First-principles data

We ran r2SCAN on the (103) face of orthorhombic dihafnium silicide (Pnma) and found that its vacuum work function is 3.81 eV.
When the (0001) face of hexagonal U2Ir3Zn (P63/mmc) is calculated with r2SCAN, the vacuum work function is 3.19 eV.
When the (116) face of tetragonal Nb2Mn (I4/mmm) (no spin) is calculated with r2SCAN, the vacuum work function is 3.68 eV.
When the (111) face of cubic TiCo2As (Fm-3m) is calculated with r2SCAN, the vacuum work function is 4.69 eV.
When the (211) surface of VMo (Pm-3m) is calculated with r2SCAN, the vacuum work function is 4.00 eV.
When the (311) face of tetragonal Ca2NiRh5B2 (P4/mbm) is calculated with PBEsol, the vacuum work function is 3.57 eV.
When the (0001) surface of V6CSb2Te2 (R-3m) is calculated with PBEsol, the vacuum work function is 4.72 eV.
When the (001) surface of GdCo2Ga2 (I4/mmm) is calculated with r2SCAN, the vacuum work function is 3.02 eV.
When the (001) face of monoclinic NaCdInBi2 (P2/m) is calculated with r2SCAN+rVV10, the vacuum work function is 2.76 eV.
In experiments on Cr5B3 (I4/mcm), the work function is 2.74 eV (298 K). When the (102) face of tetragonal Cr5B3 (I4/mcm) (no spin) is calculated with r2SCAN, the vacuum work function is 4.66 eV.
We ran r2SCAN on the (001) face of monoclinic Hf2Ti2C3 (C2/m) and found that its vacuum work function is 3.34 eV.
We ran r2SCAN on the (114) face of orthorhombic Mn2Fe3Al3 (Immm) and found that its vacuum work function is 4.63 eV.
Measurements on Ge (Fd-3m) find a work function of 4.62 eV (photoelectric threshold). We ran r2SCAN on the (10-11) face of R8 germanium (R-3) and found that its vacuum work function is 4.62 eV.
We ran r2SCAN on the (210) face of B2 MnZn (Pm-3m) and found that its vacuum work function is 4.20 eV.
When the (01-12) face of rhombohedral Ti2(CN2)3 (R-3c) is calculated with r2SCAN, the vacuum work function is 4.35 eV.
We ran r2SCAN on the (105) face of tetragonal CdZr2O2 (I4/mmm) and found that its vacuum work function is 3.47 eV.
We ran r2SCAN on the (10-11) surface of YHg2 (P6/mmm) and found that its vacuum work function is 3.69 eV.
We ran r2SCAN on the (101) face of oP10-iron tetraboride and found that its vacuum work function is 4.82 eV.
When the (130) face of orthorhombic Mn3SnN (Cmcm) is calculated with r2SCAN, the vacuum work function is 4.15 eV.
We ran PBEsol on the (01-14) face of trigonal NbV3Cr4Al4 (P-3m1) and found that its vacuum work function is 4.62 eV.
We ran r2SCAN on the (411) surface of Pd8Sb (I4/mmm) and found that its vacuum work function is 4.89 eV.
We ran r2SCAN on the (11-20) face of trigonal MnRhGa (P3m1) and found that its vacuum work function is 4.56 eV.
When the (111) surface of Nb6NiCu (Pm-3) is calculated with r2SCAN, the vacuum work function is 3.79 eV.
We ran r2SCAN on the (110) face of orthorhombic Nd6Fe2Ga (Immm) and found that its vacuum work function is 3.17 eV.